When LiTmS2 (P4/mmm, no. 123) is calculated with r2SCAN meta-GGA (remark: 4f moments left out), the net moment is 0.00 μB per atom. When anti-Ruddlesden-Popper Na4OI2 is calculated with r²SCAN+rVV10, the net moment is 0.00 μB per atom. When Ba3PdO (Pnma) is calculated with r²SCAN+rVV10, the net moment is 0.00 μB per atom. We ran r2SCAN meta-GGA on ScPtGa (Pnma, no. 62) and found that its net moment is 0.00 μB per atom. When Hg2SiO4 (Fddd, no. 70) is calculated with r2SCAN meta-GGA, the net moment is 0.00 μB per atom. We ran r²SCAN+rVV10 on manganese dibromide (P-3m1, no. 164) and found that its net moment is 0.00 μB per atom. When Cs3C8 (R-3m) is calculated with r²SCAN+rVV10, the net moment is 0.00 μB per atom. When ThNi (P2_1/m, no. 11) is calculated with DFT (PBE), the net moment is 0.00 μB per atom.